Calculated properties

* Pb5 Sr1 Te6 in P-31m: r2SCAN electron effective mass 0.19 m_e